With rMS-RPBEl, we obtain for PdPtTi2 (Pm) (remark: doubtful: it includes the strain energy of another functional's geometry) an E_f of -0.81 eV per atom.
Calculations on K4Pb4As2SbP (Cm) with LAK (remark: doubtful: it includes the strain energy of another functional's geometry) yield an E_f of -0.43 eV per atom.
With LDA, we obtain for C4N5S3 (P-1) (ε = +2% along [010], all other strain components zero) a N(E) within ~0.4 eV of EF of 0.188 states/eV per atom.
With r2SCAN, we obtain for Ni12InSi3 (P4/mmm) a theoretical bandgap energy of 0.00 eV.